Simulation summary

DFT-LDA gives ordered PbSe0.5Te0.5 in Imma (remark: doubtful: it includes the strain energy of another functional's geometry) an energy relative to the R-3m ordering of 15.12 meV atom⁻¹.
PET-OMat-S (machine-learned potential) gives lithium nickel oxide in P4/mmm an energy relative to the R-3m ordering of 89.22 meV atom⁻¹.
vdW-DF gives Nb2CN in P4/mmm (remark: doubtful: it includes the strain energy of another functional's geometry) an energy relative to the R-3m ordering of 44.14 meV atom⁻¹.
PET-OMAD-S (machine-learned potential) gives ScTaC2 in P4/mmm an energy relative to the R-3m ordering of 52.25 meV atom⁻¹.
rSCAN predicts that PtPd in Imma (remark: doubtful: it includes the strain energy of another functional's geometry) has an energy relative to the R-3m ordering of 4.995 meV atom⁻¹.
SevenNet-l3i5 (machine-learned potential) predicts that RhCo in P4/mmm has an energy relative to the R-3m ordering of -34.90 meV atom⁻¹.
DFT (r2SCAN) gives ordered Hf0.5Zr0.5C in Fd-3m (remark: doubtful: it includes the strain energy of another functional's geometry) an energy relative to the R-3m ordering of -0.014 meV atom⁻¹.
revPBE predicts that FeCoSi4 in P4/mmm (remark: doubtful: it includes the strain energy of another functional's geometry) has an energy relative to the R-3m ordering of 3.935 meV atom⁻¹.